Within PBEsol, Ge substituting for In in La2Sc2In2O [I4/mmm] (1 in 10) is found to have a density of electronic states g(E) within roughly 0.4 eV on either side of the Fermi level of 0.710 states/eV per atom.